DFT results

With r2SCAN+rVV10, we obtain for monoclinic S3 Se1 Ti1 V1 [Pm] an average DOS within approximately ±0.2 eV of the Fermi level of 0.327 states/eV per atom, a spin polarization around the Fermi energy of 76.11 %, a Hill-averaged shear modulus G_H of 26.89 GPa, an E_Hill of 65.79 GPa, a highest spin moment of any atom of 1.189 μB and a ν (Hill average) of 0.223.